Ru2Si in Pnma, 0.2 at.% excess Ru by PBEsol + dilute-defect thermodynamics (remark: the same calculation in r2SCAN missed its lab check on diffusion in compounds; a lower path may exist) => effective activation energy at 300 °C of diffusion by the Ru antisite-vacancy pair, formation plus migration (along a) 5.44 eV, effective activation energy at 300 °C of diffusion by the Si antisite-vacancy pair, formation plus migration (along a) 5.46 eV, effective activation energy at 300 °C of diffusion by the divacancy, formation plus migration (along a) 5.47 eV, effective activation energy at 300 °C of diffusion by the Ru interstitial, formation plus migration (along a) 4.72 eV, effective activation energy at 300 °C of diffusion by the Si interstitial, formation plus migration (along a) 4.81 eV